Computed values

I2 Rb1 Tl1 (P4/mmm) by r2SCAN+rVV10 => principal EFG component Vzz at the I site -8.45 ×10²¹ V/m², asymmetry parameter of the electric field gradient at I 0.86, I quadrupolar coupling magnitude 141 MHz, frequency of the uppermost I NQR line 38.0 MHz
Cr1 Mn4 Ta5 (P4/mmm) by r2SCAN => mean Bader effective charge QB of Ta 0.65 e, mean Bader effective charge QB of Cr -0.29 e, mean Bader effective charge QB of Mn -0.74 e
C1 P3 S4 Y8 (R-3m) by r2SCAN => ratio of absorption cross-section to particle volume for a small sphere suspended in water at wavelengths of 400 to 700 nm 11 μm²/μm³, ratio of absorption cross-section to particle volume for a small sphere suspended in water at wavelengths of 700 to 1350 nm 24 μm²/μm³
Co1 Ta8 (I4/mmm) by r2SCAN => interband part of Im ε(ω) at a photon energy of 3 eV 16, interband part of Im ε(ω) at a photon energy of 5 eV 13
Ir4 Sn3 Y2 Zn1 (P-4m2) by r2SCAN => principal EFG component Vzz at the Y site 3.50 ×10²¹ V/m², asymmetry parameter of the electric field gradient at Y 0.00, principal EFG component Vzz at the Zn site -1.27 ×10²¹ V/m², asymmetry parameter of the electric field gradient at Zn 0.00, Zn quadrupolar coupling magnitude 3.76 MHz, frequency of the uppermost Zn NQR line 1.13 MHz
Fe2 N1 Ta4 (Fd-3m) by r2SCAN (remark: metallic, and in good metals electrons carry most of the heat) => bulk-to-shear modulus ratio 1.80, longitudinal elastic wave velocity (vl) 5.40 km s⁻¹, vt 3.05 km s⁻¹, average speed of sound 3.39 km s⁻¹, Debye temp. 419 K, minimum lattice thermal conductivity 1.1 W/(m·K)
C15H17ClCuN2O2 (P-1) by r2SCAN+rVV10 => first-neighbor distance r(H–O) 0.98 angstrom, first-neighbor distance r(H–C) 1.08 angstrom, first-neighbor distance r(N–C) 1.29 angstrom, first-neighbor distance r(C–O) 1.31 angstrom, nearest-neighbour C–C distance 1.38 angstrom, first-neighbor distance r(Cu–O) 1.91 angstrom
RbLiCd3O4 (Cm) by HSE06 => computed min. direct gap 2.10 eV, computed band gap including spin-orbit coupling 2.10 eV
Cl12 Mn5 Pb1 (C2/m) by HSE06 => maximum absolute local magnetic moment on Mn (atomic-sphere integration) 4.53 μB
V14WMo (Cmmm) by r2SCAN => N(EF) 1.17 per eV per atom
Co1 Pd1 Re6 (P-6m2) by r2SCAN => volume 14 Å³/atom
Ni3 Sc2 Sr1 (P4/mmm) by r2SCAN => average Bader volume per Sr atom 18.9 Å^3, average Bader volume per Sc atom 11.0 Å^3, average Bader volume per Ni atom 22.1 Å^3